Computed values

According to DFT-r2SCAN, Tl12PdNi [I4/mmm] (remark: doubtful: the cell and its end members may not have kept one structure) has a mixing energy relative to PdTl6 and NiTl6 in the P4/mmm structure of 0.505 meV atom⁻¹.